First-principles data

gallium zinc oxide (amorphous, 2 Ga per 1 Zn), Ga atom (with a share of the trapped electrons; neighbours O at 1.85, 1.86 and 1.86 Å; nearest metal Ga at 2.41 Å; 3.45 Å from the defect) at interstitial H (charge -1; as a hydroxyl; nearest metals Ga at 2.3 Å, Zn at 2.5 Å, Ga at 2.7 Å, Zn at 2.8 Å and Ga at 2.9 Å) by r²SCAN (remark: such values missed their lab check; a learned potential made the glass; metals trap two of the electrons) → ⁷¹Ga quadrupole coupling constant (C_Q) 12.5 MHz, electric field gradient asymmetry parameter 0.63
a-InGaZnO4 model prepared by cooling at 3 K/ps, Ga atom (with a share of the trapped electrons; neighbours O at 1.88, 1.93 and 1.94 Å; nearest metal Zn at 2.40 Å; 1.53 Å from the defect) at an O vacancy with one H 3.6 Å away (charge -1; as H on metal; the missing O was bonded to 2 In and 1 Zn; the metals nearest to the vacant site are Zn at 1.4 Å, Ga at 1.5 Å, In at 2.4 Å, Zn at 2.9 Å and Zn at 3.5 Å) by LAK on r2SCAN geometries (remark: such values missed their lab check; a learned potential made the glass; metals trap two of the electrons, and in HSE06 such forms are almost never as stable as charge +1) → ⁷¹Ga quadrupole coupling constant (C_Q) -31.9 MHz, electric field gradient asymmetry parameter 0.43
Ga2O3 with an amorphous structure, Ga atom (bonded to 6 O; 3.21 Å from the defect) at an O vacancy (charge 0; the missing O was bonded to 3 Ga; nearest metals Ga at 1.7 Å, Ga at 1.7 Å, Ga at 2.1 Å, Ga at 3.1 Å and Ga at 3.2 Å) by HSE06 on r2SCAN geometries (remark: such values missed their lab check; a learned potential made the glass) → ⁷¹Ga quadrupole coupling constant (C_Q) 16.7 MHz
indium gallium oxide (amorphous, 1 In per 2 Ga), Ga atom (bonded to 5 O; 3.54 Å from the defect) at an O vacancy (charge 0; the missing O was bonded to 3 Ga; nearest metals Ga at 1.6 Å, Ga at 1.7 Å, Ga at 2.3 Å, Ga at 2.9 Å and Ga at 3.1 Å) by LAK on r2SCAN geometries (remark: such values missed their lab check; a learned potential made the glass) → ⁷¹Ga quadrupole coupling constant (C_Q) 13.9 MHz
amorphous phase of In-Ga-Zn-O with 1:4:1 cation stoichiometry, Ga atom (bonded to 4 O at 1.83 to 1.96 Å), pristine structure from quench run 8 by r²SCAN (remark: such values missed their lab check; a learned potential made the glass) → ⁷¹Ga quadrupole coupling constant (C_Q) 24.1 MHz, electric field gradient asymmetry parameter 0.85
indium gallium oxide (amorphous, 1 In per 5 Ga), Ga atom (bonded to 5 O at 1.88 to 1.95 Å), pristine structure from quench run 8 by HSE06 on r2SCAN geometries (remark: such values missed their lab check; a learned potential made the glass) → ⁷¹Ga quadrupole coupling constant (C_Q) 18.8 MHz
amorphous phase of In-Ga-Zn-O with 2:3:1 cation stoichiometry, Ga atom (bonded to 4 O; 2.68 Å from the defect) at interstitial H (charge -1; as H on metal; nearest metals In at 1.8 Å, In at 2.1 Å, Ga at 2.7 Å, Ga at 2.8 Å and In at 3.2 Å) by r²SCAN (remark: such values missed their lab check; a learned potential made the glass; the structure isn't a minimum in HSE06; usually not the lowest form at this charge; includes a lasting rearrangement of the glass) → ⁷¹Ga quadrupole coupling constant (C_Q) -12.0 MHz, electric field gradient asymmetry parameter 0.46
amorphous In-Ga-Zn oxide (In:Ga:Zn = 1:2:1), Ga atom (bonded to 5 O at 1.84 to 2.00 Å), defect-free, quenched sample 8 by HSE06 on r2SCAN geometries (remark: such values missed their lab check; a learned potential made the glass) → ⁷¹Ga quadrupole coupling constant (C_Q) -8.9 MHz
gallium zinc oxide (amorphous, 1 Ga per 1 Zn), Ga atom (bonded to 4 O at 1.80 to 1.90 Å), pristine structure from quench run 8 by HSE06 on r2SCAN geometries (remark: such values missed their lab check; a learned potential made the glass) → ⁷¹Ga quadrupole coupling constant (C_Q) 21.9 MHz
gallium zinc oxide (amorphous, 5 Ga per 1 Zn), Ga atom (bonded to 6 O; 3.41 Å from the defect) at an O vacancy holding two H (charge 0; as two H on metals; the missing O was bonded to 3 Ga; nearest metals Ga at 1.7 Å, Ga at 1.9 Å, Ga at 2.3 Å, Ga at 3.3 Å and Ga at 3.4 Å) by LAK on r2SCAN geometries (remark: such values missed their lab check; a learned potential made the glass) → ⁷¹Ga quadrupole coupling constant (C_Q) 27.0 MHz
amorphous In-Ga-Zn oxide (In:Ga:Zn = 2:1:2), Ga atom (bonded to 4 O; to 5 O without the defect; 3.35 Å from the defect) at an O vacancy with one H 3.2 Å away (charge -1; as H on metal; the missing O was bonded to 1 In, 1 Ga and 2 Zn; the metals nearest to the vacant site are Ga at 1.5 Å, In at 1.9 Å, Zn at 2.2 Å, In at 3.0 Å and In at 3.6 Å) by LAK on r2SCAN geometries (remark: such values missed their lab check; a learned potential made the glass; metals trap two of the electrons, and in HSE06 such forms are almost never as stable as charge +1) → ⁷¹Ga quadrupole coupling constant (C_Q) -20.8 MHz
gallium zinc oxide (amorphous, 1 Ga per 5 Zn), Ga atom (bonded to 4 O; 2.61 Å from the defect) at an O vacancy (charge +2; the missing O was bonded to 1 Ga and 3 Zn; nearest metals Zn at 2.0 Å, Zn at 2.4 Å, Zn at 2.6 Å, Ga at 2.6 Å and Zn at 3.0 Å) by LAK on r2SCAN geometries (remark: such values missed their lab check; a learned potential made the glass) → ⁷¹Ga quadrupole coupling constant (C_Q) 25.5 MHz
indium gallium oxide (amorphous, 1 In per 1 Ga), Ga atom (bonded to 4 O at 1.81 to 1.90 Å), pristine structure from quench run 5 by r²SCAN (remark: such values missed their lab check; a learned potential made the glass; the sign means little, as η is near 1) → ⁷¹Ga quadrupole coupling constant (C_Q) -13.2 MHz, electric field gradient asymmetry parameter 0.97
amorphous phase of In-Ga-Zn-O with 1:3:6 cation stoichiometry, Ga atom (bonded to 4 O; 2.59 Å from the defect) at interstitial H (charge +1; as a hydroxyl; nearest metals Zn at 2.4 Å, Zn at 2.4 Å, Zn at 2.5 Å, Ga at 2.6 Å and Zn at 2.6 Å) by LAK on r2SCAN geometries (remark: such values missed their lab check; a learned potential made the glass; the sign means little, as η is near 1) → ⁷¹Ga quadrupole coupling constant (C_Q) 10.7 MHz
amorphous In-Ga-Zn oxide (In:Ga:Zn = 3:2:1), Ga atom (bonded to 5 O; 2.49 Å from the defect) at an O vacancy holding two H (charge +2; as one H on metal and a hydroxyl; the missing O was bonded to 2 In and 2 Ga; nearest metals Ga at 1.7 Å, In at 2.3 Å, In at 2.4 Å, Ga at 2.6 Å and In at 3.5 Å) by LAK on r2SCAN geometries (remark: such values missed their lab check; a learned potential made the glass) → ⁷¹Ga quadrupole coupling constant (C_Q) -18.5 MHz
indium gallium oxide (amorphous, 3 In per 1 Ga), Ga atom (bonded to 5 O; 3.33 Å from the defect) at an O vacancy holding one H (charge +1; as H on metal; the missing O was bonded to 3 In; nearest metals In at 2.2 Å, In at 2.5 Å, In at 2.6 Å, In at 2.8 Å and Ga at 3.0 Å) by HSE06 on r2SCAN geometries (remark: such values missed their lab check; a learned potential made the glass) → ⁷¹Ga quadrupole coupling constant (C_Q) 23.0 MHz
amorphous phase of In-Ga-Zn-O with 2:1:1 cation stoichiometry, Ga atom (bonded to 4 O; 3.85 Å from the defect) at an O vacancy with one H 3.7 Å away (charge -1; as H on metal; the missing O was bonded to 1 In, 1 Ga and 1 Zn; the metals nearest to the vacant site are In at 2.2 Å, In at 2.6 Å, Ga at 3.3 Å, Zn at 3.6 Å and Ga at 3.8 Å) by HSE06 on r2SCAN geometries (remark: such values missed their lab check; a learned potential made the glass; it may ionize in a larger cell; metals trap two of the electrons, and in HSE06 such forms are almost never as stable as charge +1; includes a lasting rearrangement of the glass) → ⁷¹Ga quadrupole coupling constant (C_Q) 10.5 MHz
amorphous In-Ga oxide (In:Ga = 2:1), Ga atom (bonded to 4 O at 1.81 to 1.89 Å), defect-free, quenched sample 8 by HSE06 on r2SCAN geometries (remark: such values missed their lab check; a learned potential made the glass) → ⁷¹Ga quadrupole coupling constant (C_Q) 22.1 MHz